First-principles data

formula & symmetry & case & theory & remark & result \\
\hline
the gas-phase ion-pair formation e⁻ + Ru(CO)3(CNMe) → Ru(CO)3⁺ + CNMe⁻ (as loosely held pieces) + e⁻ & - & CNMe: methyl isocyanide & B2GP-PLYP-D3(BJ)//ωB97X-D3(BJ) & not checked against measurements & thermodynamic threshold (T = 0 K) 10.13 eV \\
Ca and Ti co-doped wurtzite GaN (4.17% and 4.17% of cation sites, respectively) & - & stress-free, one quasi-random Ga44Ca2Ti2N48 cell, lowest unconstrained path found for polarization reversal in 48 formula units & HSE06 on r2SCAN+rVV10 geometries & - & calculated band gap (at the transition state) 3.05 eV \\
(101) surface of α-cristobalite SiO$_{2}$ with 4.9 Q³ silanols/nm² & - & band of the skeletal bend at C bonded to three C and N (mixed with the C-C stretch of CH3 bonded to C; rock of CH3 bonded to C; the highest in wavenumber of 3 such; 5 modes per cell) at the reacting site after the step O-H* + Mo(NtBu)2(NMe2)2 → O-Mo(NtBu)2(NMe2)* + HNMe2, 1.6 nm² cell & GGA-PBEsol & not checked against measurements; the product may have lower forms; rough, from few k-points & IR intensity per cell summed over both in-plane directions 330 km/mol \\
hydroxylated rutile-phase SnO$_{2}$(110) bearing 4.7 terminal and 4.7 bridging OH groups per nm² & - & reaction O-H* + InCl3 → O-InCl2* + HCl (first ligand exchange), 1.29 nm² cell & transition-state theory on RPBE//r2SCAN+rVV10 & r2SCAN+rVV10 missed its lab check on barriers; other bonds change too; sensitive to the slab's thickness; the products lie above the transition state & log10 of the reaction rate per free site in s⁻¹ from the gas at 1 Torr and 300 °C -4.3; log10 of the reaction rate per free site in s⁻¹ from the gas at 1 Torr and 400 °C -3.6; log10 of the rate constant in s⁻¹ from the adsorbed state at 100 °C 0.6; log10 of the rate constant in s⁻¹ from the adsorbed state at 200 °C 3.2; log10 of the rate constant in s⁻¹ from the adsorbed state at 300 °C 4.8; log10 of the rate constant in s⁻¹ from the adsorbed state at 400 °C 5.9 \\
(111) face of aluminum with one sulfur atom incorporated substitutionally in its first atomic layer & - & S relaxes off the site & r2SCAN+rVV10 on rescaled rev-vdW-DF2 geometries & the same calculation in rev-vdW-DF2 missed its lab check on pure metals; metastable, as the impurity lies lower away from the site & substitution energy of S for Al (S referenced to gas-phase H$_{2}$S minus H$_{2}$, Al to solid Al) -0.81 eV; seg. energy (ref. like site at depth 4.7 Å, negative favors this site) -1.53 eV \\
the reaction CN* → C* + N* on N-terminated ε-TaN(10-11) & - & - & r2SCAN+rVV10//rev-vdW-DF2 & not checked against measurements & ΔE of reaction with adsorbates at infinite separation 0.19 eV \\
clean amorphous InGaZnO$_{4}$ surface & - & reaction BCl3 → BCl2* + Cl* (dissociative adsorption), 1.16 nm² cell & RPBE//r2SCAN+rVV10 & not checked against measurements; one patch of a glass that a learned potential made & reaction energy ΔE (separated reactants → product) -1.68 eV; reaction energy (from the separated reactants to the product, at the best site found) -2.13 eV \\
monoclinic ZrO2 & P21/c & Ru on Zr's site, net spin 0 μB at charge -2 and 1 μB at charge -3 & HSE & a lower electronic state was found; one charge is never the lowest (negative U); one vibration describes it poorly; such barriers missed their lab check, and real ones can be far lower & classical electron capture barrier at charge -2 from the configuration coordinate diagram 0.99 eV \\